Simulation summary

| crystal | case | functional | remark | result |
|---|---|---|---|---|
| amorphous SiO₂ film surface with an areal OH density of 4.1/nm² | reaction C2F3O2* + H* → CF3COOH at a full inhibitor layer of CF3COOH (bound by CF3COOH + OH* → C2O2F3* + H2O; 3.4 per nm²), surface cell area 1.45 nm² | r2SCAN+rVV10 | one patch of a glass that a learned potential made; the slab has a lower form | Bader charge of the reacting Si atom at the transition state 3.36 e; Bader charge of the reacting H atom at the transition state 0.65 e |
| β-Si3N4(0001) with 6.0 NH2 and 6.0 NH per nm² | etch step (*N)2(*NH)SiF + H2O(g) → (*N)2SiF(OH)···*NH2 (H2O adding across the Si-N back bond (to *NH); biaxially strained by -2%), 1.44 nm² cell | r2SCAN+rVV10 | charges from the smooth valence density | Bader charge of the reacting Si atom at the transition state 3.16 e; Bader charge of the reacting N atom at the transition state -1.93 e; Bader charge of the reacting O atom at the transition state -1.40 e; Bader charge of the reacting H atom at the transition state 0.58 e |